Simulation summary

With rev-vdW-DF2, we obtain for Hf(MeCp)(CH3) adsorbed on Si-terminated HfSi(210) (axes b < c < a) a nearest-neighbour Hf_ads–Si_surf distance of 2.56 Å, a shortest hafnium-hafnium bond from adsorbate to surface of 3.08 Å, a nearest-neighbour C_ads–Hf_surf distance of 2.51 Å, a nearest-neighbour H_ads–Hf_surf distance of 2.24 Å, a longest Hf-C bond length in the adsorbate of 2.52 Å and a longest C–C bond in the adsorbed species of 1.50 Å.